First-principles data

1. MgTi2Pt4Zn in R-3m: r²SCAN ΔEf -0.87 eV per atom
2. Zn5Mn2Sb in I4mm: HSE06 (remark: not the ground state; doubtful: it includes the strain energy of another functional's geometry) ΔEf 0.09 eV per atom
3. Mn3FeCo2Ni6 in Pmm2, -2% biaxial strain in the (001) plane: MEAM (force field) E(ε) − E(0) 9.106 meV/atom, average of the two in-plane principal stresses (tension taken as positive) -6.474 GPa
4. PdCu2Cd2 in R-3m: HSE03 DOS within ~0.2 eV of EF 0.267 states/eV per atom